DFT results

SevenNet-l3i5 (machine-learned potential) gives LaIrIn2 [Cmcm] a formation energy of -0.59 eV/atom.
DFT (r2SCAN) predicts that Y4Sc3 [I4/mmm] (remark: doubtful: it includes the strain energy of another functional's geometry) has a formation energy of 0.10 eV/atom.
DFT (r2SCAN) gives BaAg$_4$Sb$_2$ [P4$_2$/mnm, no. 136] a formation energy of -0.37 eV/atom.
vdW-DF2 gives Y$_3$RuAl$_3$Sn$_2$ [P-62m, no. 189] (remark: doubtful: it includes the strain energy of another functional's geometry) a formation energy of -0.57 eV/atom.